According to r²SCAN, Pb$_3$HfZr$_2$O$_9$ (Cmmm) has an a-axis lattice constant of 5.875 Å, a unit cell dimension b of 17.66 Å, a lattice parameter c of 4.132 Å, a theoretical density of 8.726 g/cc and an average nearest-neighbor distance of 2.196 Å.